Computed values

HSE06 run on alpha-quartz silicon(IV) oxide, Cr_Si center, charge -2, spin 2, about C2 symmetry, nucleus: O with 1 Si at 1.56 Å and 1 Cr at 1.98 Å, 1.98 Å from the atom with the most spin, mean of 2 alike finished: smallest-magnitude principal value of the ¹⁷O hyperfine tensor = 0.62 MHz, ¹⁷O HFC principal value Aii (second largest in magnitude) = 2.27 MHz, oxygen-17 hyperfine interaction tensor eigenvalue farthest from zero = 4.04 MHz, core-polarization contribution to the ¹⁷O isotropic hyperfine coupling constant = 0.96 MHz
HSE06 run on monoclinic hafnium dioxide in P2₁/c, Fᵢ–Al_Hf complex, charge -1, spin 1/2, about C1 symmetry, nucleus: O with 1 O at 2.07 Å, 3 Hf at 2.19 to 2.24 Å and 1 F at 2.36 Å, part of the defect and with the most spin (remark: this charge is never the stable one) finished: smallest-magnitude principal value of the ¹⁷O hyperfine tensor = 42.5 MHz, ¹⁷O HFC principal value Aii (second largest in magnitude) = 43.2 MHz, oxygen-17 hyperfine interaction tensor eigenvalue farthest from zero = -254 MHz, core-polarization contribution to the ¹⁷O isotropic hyperfine coupling constant = 85.9 MHz